| Crystal | Space group | Case | Functional | Remark | Result | lab value |
|---|---|---|---|---|---|---|
| tetragonal Y-Pt-Cu-Ga compound Y2Pt3CuGa4 | P-4m2, no. 115 | Pt_{Ga}^× (site 3 of 3), supercell of 30 atoms | HSE06 | - | density of states within about 0.4 eV of the Fermi level 0.413 states/eV per atom | - |
| monoclinic ruthenium aluminum silicide Ru3Al2Si | P2/m, no. 10 | - | PBEsol | - | volume 12.8 Å³ per atom | - |
| Ba2Fe2OSe2F2 | I4/mmm | (100) surface, 8.2 Å film | PBEsol | doubtful | spin polarisation near the Fermi level -29.41 % | - |
| cubic Co-Al compound Co7Al | Fm-3m, no. 225 | Ir_{Co} (next to 12 Co), 1/28 substitution | LDA | - | density of states within about 0.4 eV of the Fermi level 1.546 states/eV per atom; spin polarisation near the Fermi level -39.29 %; net spin moment of the cell 34.75 μB; largest spin moment on one atom 1.472 μB | - |
| rhombohedral hafnium tantalum carbide Hf2Ta2C3 | R3m, no. 160 | (11-20) slab, 6.4-Å-thick slab | BEEF-vdW | doubtful: it includes the strain energy of another functional's geometry | surface energy 3.21 J/m² | - |
| hexagonal ytterbium silver germanide YbAgGe | P-62m, no. 189 | - | TPSS | - | density of states within about 0.4 eV of the Fermi level 0.584 states/eV per atom | - |
| tetragonal barium platinum germanide BaPtGe3 | I4mm, no. 107 | Cu_{Pt}, 1/5 substitution | r2SCAN | - | substitution energy 1.58 eV | - |
| monoclinic In5As3S3 | Pm, no. 6 | V_{In}^× (next to 3 As and 1 S), 33-atom cell, chemical potentials of the pure elements | LDA | doubtful: it includes the strain energy of another functional's geometry | defect formation energy 3.40 eV | - |
| ZrSe3 | P21/m | Fe substituting for Zr, 1 in 8 | MACE-MPA-0 (machine-learned potential) | doubtful: it includes the strain energy of another functional's geometry | substitution energy 4.67 eV | - |
| red lead (Pb3O4) | - | Ag_{Pb} (6-fold site), 1/12 substitution | PBEsol | - | calculated widest gap near the Fermi level 0.793 eV; calculated gap between filled and empty levels 0.000 eV | undoped Pb3O4 (red lead, P42/mbc): band gap 2.25 eV |
| Ga3AlP2Sb2 | P3m1 | (11-20) surface, 8.2 Å film | PBEsol | - | surface energy 0.46 J/m² | - |
| tetragonal rubidium lithium fluoride RbLi2F3 | I4/mmm, no. 139 | (100) slab, 3.8-Å-thick slab | PBEsol | - | calculated band gap 5.80 eV | - |
| monoclinic TeO3 | C2/m, no. 12 | sheet, 1 monolayer | G0W0+BSE | - | binding energy of the lowest direct exciton 2.220 eV; energy of the lowest bright exciton 4.583 eV | - |
| orthorhombic Ni-In-Sn compound Ni5In2Sn | Cmmm, no. 65 | - | HSE06 | - | energy of mixing from Ni5In3 and Ni5Sn3 in the Cmmm structure -11.28 meV/atom | - |
| cubic lithium platinum hydride Li2PtH6 | Fm-3m, no. 225 | - | HISS | - | calculated band gap 4.38 eV | - |
| rhombohedral MoCs3O3F3 | R3, no. 146 | Ta_{Mo}, 1/4 substitution | HSE06 | - | calculated widest gap near the Fermi level 3.528 eV; calculated gap between filled and empty levels 1.591 eV; net spin moment of the cell 1 μB; largest spin moment on one atom 0.351 μB | - |
| triclinic TiCsSeS2 | P-1, no. 2 | - | r2SCAN+D3(BJ)-ATM+SOC | doubtful: it includes the strain energy of another functional's geometry | energy of formation -1.47 eV per atom | - |
| tetragonal Au-Al compound Au4Al | I4/m, no. 87 | (101) slab, 11.6-Å-thick slab | r2SCAN+SOC | - | calculated band gap 0.00 eV | bulk Au4Al (P213): band gap 0 eV (a metal, no gap) |
| hexagonal Sr-Rh-Ga compound Sr6RhGa2 | P-62m, no. 189 | (10-10) slab, 22.9-Å-thick slab | r2SCAN | - | mean distance to the nearest neighbour 3.227 Å; distance between the film's outermost nuclei 22.97 Å; shortest distance between two atoms 2.989 Å | - |
| Rh5Ge3 | Pbam | (100) surface, 10.8 Å film | SevenNet-0 (machine-learned potential) | - | surface energy 1.43 J/m² | - |
| tetragonal Pd-Au-Zn compound Pd9Au2Zn | P4/mmm, no. 123 | Pd_{Au}^×, 24-atom cell, chemical potentials of the pure elements | SevenNet-l3i5 (machine-learned potential) | - | defect formation energy 0.14 eV | - |
| monoclinic Ga2Ag2S3Te | C2, no. 5 | As_{S} (site 1 of 2), 1/12 substitution | r2SCAN | - | calculated gap between filled and empty levels 0.000 eV | - |
| monoclinic ZrCaGe2O7 | C2, no. 5 | - | MACE-MPA-0 (machine-learned potential) | - | highest zone-centre vibration of the computed cell 814.4 cm⁻¹ | - |
| trigonal GaSiO3 | P-31m, no. 162 | (11-20) slab, 9.4-Å-thick slab | LAK | - | calculated smallest direct gap 4.048 eV | - |
| trigonal In4NP3 | P3m1, no. 156 | (11-20) slab, 4.0-Å-thick slab | PBEsol+D3 | - | ionization potential 5.31 eV | - |
| trigonal Ta-Nb compound Ta4Nb5 | P-3m1, no. 164 | (10-10) slab, 4.0-Å-thick slab | r2SCAN+SOC | - | density of states within about 0.2 eV of the Fermi level 1.497 states/eV per atom | - |
| trigonal AlGeO3 | P-31m, no. 162 | - | WC | - | mean electron mass 0.39 electron masses | - |
| monoclinic Mg-Pd-Sn compound Mg5Pd6Sn | P2/m, no. 10 | Li_{Pd} (next to 7 Mg, 6 Pd and 1 Sn), 1/12 substitution | PBEsol | - | density of states within about 0.4 eV of the Fermi level 0.368 states/eV per atom | - |
| triclinic cadmium mercury zinc sulfide Cd2HgZnS4 | P1, no. 1 | V_{S}^× (next to 1 Cd, 2 Hg and 1 Zn), supercell of 32 atoms | r2SCAN | - | mean outward shift of the defect site's first shell of neighbours -0.176 Å; largest shift of a host atom 0.753 Å | - |
| CoPt4 | C2/m | Al substituting for Pt, 1 in 24 | MACE-MPA-0 (machine-learned potential) | - | substitution energy -2.26 eV | - |
| Pd20Te7 | R-3 | - | PBEsol | - | density of states within about 0.4 eV of the Fermi level 0.437 states/eV per atom | - |
| orthorhombic cesium platinum telluride Cs2Pt3Te4 | Fmmm, no. 69 | - | HSE06 | - | calculated smallest direct gap 1.976 eV; hole mass (harmonic mean over directions) 0.715 m_e | - |